DFT results

solution-phase reaction HF + SiH(OH)(SiH$_{3}$)(OSiH$_{3}$) → SiF(OH)(SiH$_{3}$)(OSiH$_{3}$) + H$_{2}$ (solvent: water), undissociated species, c = 1 mol/L, pure H2O as implicit solvent only
functional: ωB97M-V/C-PCM//B3LYP-D4
remark: checked against only a few measurements
reaction free energy at 25 °C: -132.3 kJ/mol

aqueous reaction Si(OH)2(OSiH3)(CH=CH2) + HF → SiF(OH)2(CH=CH2) + SiH3(OH), undissociated species, c = 1 mol/L, pure H2O as implicit solvent only
functional: r²SCAN-D4/SMD//B3LYP-D4
remark: checked against only a few measurements; the continuum hydrates HF too weakly
reaction free energy at 25 °C: -34.4 kJ/mol

the aqueous reaction NH2OH + SiH2(SiH3)2 → SiH2(ONH2)(SiH3) + SiH4, undissociated molecules at 1 mol/L in pure water, no explicit solvent
functional: ωB97M-V/SMD//B3LYP-D4
remark: checked against only a few measurements
reaction free energy at 25 °C: -64.1 kJ/mol
electronic reaction energy: -59.9 kJ/mol

solution-phase reaction H$_{2}$O + SiH$_{2}$(OH)(SiH$_{2}$PH$_{2}$) → SiH$_{2}$(OH)$_{2}$ + SiH$_{3}$(PH$_{2}$) (solvent: water), undissociated species, c = 1 mol/L, pure H2O as implicit solvent only
functional: ωB97M-V/C-PCM//B3LYP-D4
remark: checked against only a few measurements
reaction free energy at 25 °C: -120.8 kJ/mol

solution-phase reaction Cl$_{2}$ + SiH$_{2}$(SiH$_{3}$)$_{2}$ → HCl + SiHCl(SiH$_{3}$)$_{2}$ (solvent: water), undissociated species, c = 1 mol/L, pure H2O as implicit solvent only
functional: r²SCAN-D4/SMD//B3LYP-D4
remark: checked against only a few measurements
reaction free energy at 25 °C: -269.3 kJ/mol

solution reaction HF + Si(OH)$_{3}$(OSiF$_{2}$(OH)) → SiF$_{2}$(OH)$_{2}$ + SiF(OH)$_{3}$ (solvent: water), undissociated species, c = 1 mol/L, pure H2O as implicit solvent only
functional: ωB97M-V/C-PCM//B3LYP-D4
remark: checked against only a few measurements
reaction free energy at 25 °C: -33.4 kJ/mol

the aqueous reaction H2SO4 + Ti(OH)3(NHTi(OH)3) → Ti(OH)3(OS(O)2(OH)) + Ti(OH)3(NH2), undissociated molecules at 1 mol/L in pure water, no explicit solvent
functional: r²SCAN-D4/SMD//B3LYP-D4
remark: checked against only a few measurements
reaction free energy at 25 °C: -97.3 kJ/mol

solution-phase reaction H$_{2}$O + Si(OH)$_{3}$(CH$_{2}$Cl) → CH$_{3}$Cl + Si(OH)$_{4}$ (solvent: water), undissociated species, c = 1 mol/L, pure H2O as implicit solvent only
functional: ωB97M-V/SMD//B3LYP-D4
remark: checked against only a few measurements
reaction free energy at 25 °C: -112.2 kJ/mol
electronic reaction energy: -100.8 kJ/mol

solution-phase reaction H$_{2}$O$_{2}$ + GeH$_{2}$(GeH$_{3}$)$_{2}$ → GeH(OOH)(GeH$_{3}$)$_{2}$ + H$_{2}$ (solvent: water), undissociated species, c = 1 mol/L, pure H2O as implicit solvent only
functional: ωB97M-V/SMD//B3LYP-D4
remark: checked against only a few measurements
reaction free energy at 25 °C: 10.5 kJ/mol
electronic reaction energy: 11.8 kJ/mol

the aqueous reaction HF + SiH(SiH3)3 → SiF(SiH3)3 + H2, undissociated molecules at 1 mol/L in pure water, no explicit solvent
functional: PBE0-D3(BJ)/SMD//B3LYP-D4
remark: checked against only a few measurements; the continuum hydrates HF too weakly
reaction free energy at 25 °C: -56.1 kJ/mol

aqueous reaction HOOCCOOH + Sn(OH)3(OSn(OH)3) → Sn(OH)3(OC(O)(C(O)(OH))) + Sn(OH)4, undissociated species, c = 1 mol/L, pure H2O as implicit solvent only
functional: ωB97M-V/C-PCM//B3LYP-D4
remark: checked against only a few measurements
reaction free energy at 25 °C: -12.0 kJ/mol

solution-phase reaction Cl$_{2}$ + In(OH)$_{2}$(AsH$_{2}$)(H$_{2}$O) → AsH$_{2}$Cl + InCl(OH)$_{2}$(H$_{2}$O) (solvent: water), undissociated species, c = 1 mol/L, pure H2O as implicit solvent only
functional: PBE0-D3(BJ)/SMD//B3LYP-D4
remark: checked against only a few measurements
reaction free energy at 25 °C: -252.6 kJ/mol

solution-phase reaction HF + Si(SiH$_{3}$)(OSiH$_{3}$)$_{3}$ → SiF(OSiH$_{3}$)$_{3}$ + SiH$_{4}$ (solvent: water), undissociated species, c = 1 mol/L, pure H2O as implicit solvent only
functional: r²SCAN-D4/SMD//B3LYP-D4
remark: checked against only a few measurements; the continuum hydrates HF too weakly
reaction free energy at 25 °C: -155.5 kJ/mol

solution-phase reaction HF + GeH(OH)$_{2}$(GeH$_{3}$) → GeH$_{4}$ + GeHF(OH)$_{2}$ (solvent: water), undissociated species, c = 1 mol/L, pure H2O as implicit solvent only
functional: PBE0-D3(BJ)/SMD//B3LYP-D4
remark: checked against only a few measurements; the continuum hydrates HF too weakly
reaction free energy at 25 °C: -37.2 kJ/mol

solution-phase reaction SiH(OH)(NH$_{2}$)(SiH$_{3}$) + H$_{2}$O → Si(OH)$_{2}$(NH$_{2}$)(SiH$_{3}$) + H$_{2}$ (solvent: water), undissociated species, c = 1 mol/L, pure H2O as implicit solvent only
functional: r²SCAN-D4/SMD//B3LYP-D4
remark: checked against only a few measurements
reaction free energy at 25 °C: -93.0 kJ/mol

solution-phase reaction NH$_{2}$OH + Si(NH$_{2}$)$_{4}$ → NH$_{3}$ + Si(NH$_{2}$)$_{3}$(ONH$_{2}$) (solvent: water), undissociated species, c = 1 mol/L, pure H2O as implicit solvent only
functional: DLPNO-CCSD(T)/CBS//B3LYP-D4 plus ωB97M-V/SMD solvation
remark: checked against only a few measurements
reaction free energy at 25 °C: -38.3 kJ/mol

solution-phase reaction HF + Ge(SiH$_{3}$)(OSiH$_{3}$)$_{3}$ → GeF(OSiH$_{3}$)$_{3}$ + SiH$_{4}$ (solvent: water), undissociated species, c = 1 mol/L, pure H2O as implicit solvent only
functional: ωB97M-V/C-PCM//B3LYP-D4
remark: checked against only a few measurements
reaction free energy at 25 °C: -39.3 kJ/mol

solution-phase reaction H$_{2}$O$_{2}$ + SiH(SiH$_{3}$)$_{2}$(OSiH$_{3}$) → H$_{2}$O + SiH(SiH$_{3}$)(OSiH$_{3}$)$_{2}$ (solvent: water), undissociated species, c = 1 mol/L, pure H2O as implicit solvent only
functional: ωB97M-V/C-PCM//B3LYP-D4
remark: checked against only a few measurements
reaction free energy at 25 °C: -530.3 kJ/mol

solution-phase reaction SiF(OSiH$_{3}$)$_{3}$ + H$_{2}$O → HF + Si(OH)(OSiH$_{3}$)$_{3}$ (solvent: water), undissociated species, c = 1 mol/L, pure H2O as implicit solvent only
functional: PBE0-D3(BJ)/SMD//B3LYP-D4
remark: checked against only a few measurements; the continuum hydrates HF too weakly
reaction free energy at 25 °C: 30.5 kJ/mol

aqueous-phase reaction of Ti(OH)$_{3}$(NHTi(OH)$_{3}$) with NH$_{3}$ to give two molecules of Ti(OH)$_{3}$(NH$_{2}$), undissociated species, c = 1 mol/L, pure H2O as implicit solvent only
functional: r²SCAN-D4/SMD//B3LYP-D4
remark: checked against only a few measurements
reaction free energy at 25 °C: -58.8 kJ/mol

solution-phase reaction CH$_{3}$C(O)OOH + SiH(SiH$_{3}$)$_{3}$ → CH$_{3}$COOH + SiH(SiH$_{3}$)$_{2}$(OSiH$_{3}$) (solvent: water), undissociated species, c = 1 mol/L, pure H2O as implicit solvent only
functional: ωB97M-V/SMD//B3LYP-D4
remark: checked against only a few measurements
reaction free energy at 25 °C: -481.3 kJ/mol
electronic reaction energy: -486.6 kJ/mol

solution-phase reaction HF + SiBr(SiH$_{3}$)$_{3}$ → HBr + SiF(SiH$_{3}$)$_{3}$ (solvent: water), undissociated species, c = 1 mol/L, pure H2O as implicit solvent only
functional: r²SCAN-D4/SMD//B3LYP-D4
remark: checked against only a few measurements; the continuum hydrates HF too weakly
reaction free energy at 25 °C: -7.2 kJ/mol

solution-phase reaction HOCl + Si(OH)(SiH$_{3}$)$_{3}$ → HCl + Si(OH)(SiH$_{3}$)$_{2}$(OSiH$_{3}$) (solvent: water), undissociated species, c = 1 mol/L, pure H2O as implicit solvent only
functional: LC-ωPBE-D3(BJ)/SMD//B3LYP-D4
remark: checked against only a few measurements
reaction free energy at 25 °C: -425.1 kJ/mol

reaction H$_{2}$O$_{2}$ + In(OH)$_{2}$(NHIn(OH)$_{2}$(H$_{2}$O))(H$_{2}$O) → In(OH)$_{2}$(OOH)(H$_{2}$O) + In(OH)$_{2}$(NH$_{2}$)(H$_{2}$O) in water, undissociated species, c = 1 mol/L, pure H2O as implicit solvent only
functional: ωB97M-V/C-PCM//B3LYP-D4
remark: checked against only a few measurements
reaction free energy at 25 °C: 13.7 kJ/mol